Simulation summary

Formula, Space group, System, Theory, Remark, Result
cubic Pd7Hg, Fm-3m, -, WC, doubtful, electronic density of states near the Fermi level (within about 0.2 eV) 1.619 states/eV per atom
VPt2Ge, I4/mmm, -, r2SCAN meta-GGA, not the ground state, electronic density of states near the Fermi level (within about 0.2 eV) 0.574 states/eV per atom; average Fermi velocity 4.320 10⁵ m/s; spin polarization near the Fermi level 7.27 %; largest local magnetic moment (spin contribution) 1.441 Bohr magnetons
tetragonal Fe3Co3Pd2, P4mm, -, DFT (PBEsol), -, electronic density of states near the Fermi level (within about 0.2 eV) 0.685 states/eV per atom; spin polarization near the Fermi level -54.94 %; largest local magnetic moment (spin contribution) 2.852 Bohr magnetons; orbital moment of the most magnetic element 0.056 Bohr magnetons
hcp Fe, P63/mmc, [1-100] axis strained uniaxially by +3%, DFT (PBEsol), -, electronic density of states near the Fermi level (within about 0.2 eV) 1.196 states/eV per atom; average Fermi velocity 3.617 10⁵ m/s; strain energy per atom 13.84 meV per atom; axial stress under uniaxial loading (tensile positive) 14.50 GPa
cubic NbVBr6, Fm-3m, under 3 GPa, DFT (PBEsol), -, electronic density of states near the Fermi level (within about 0.2 eV) 0.624 states/eV per atom; spin polarization near the Fermi level -20.08 %; largest local magnetic moment (spin contribution) 2.140 Bohr magnetons
orthorhombic Ta2FeIr3, Cmmm, constrained to the V2FeIr3 lattice, DFT (PBEsol), -, electronic density of states near the Fermi level (within about 0.2 eV) 0.434 states/eV per atom; shear modulus (VRH average) 223.5 GPa; isotropic Young's modulus in the Voigt–Reuss–Hill (VRH) scheme 582.4 GPa; polycrystalline Poisson's ratio ν (Hill average) 0.303; polycrystalline longitudinal sound velocity 6.113 km/s; S-wave velocity of the polycrystalline material 3.251 km/s
tetragonal UCo5Si3, P4/mmm, under biaxial strain of +2.25% in the (001) plane, r2SCAN meta-GGA, doubtful, electronic density of states near the Fermi level (within about 0.2 eV) 0.497 states/eV per atom; spin polarization near the Fermi level -5.93 %; largest local magnetic moment (spin contribution) 2.254 Bohr magnetons; strain energy per atom 11.76 meV per atom; avg. in-plane stress (+ = tension) 6.359 GPa
monoclinic Mn2CrTe6, C2/m, -, r2SCAN+rVV10, -, electronic density of states near the Fermi level (within about 0.2 eV) 0.357 states/eV per atom; spin polarization near the Fermi level 44.84 %; largest local magnetic moment (spin contribution) 3.613 Bohr magnetons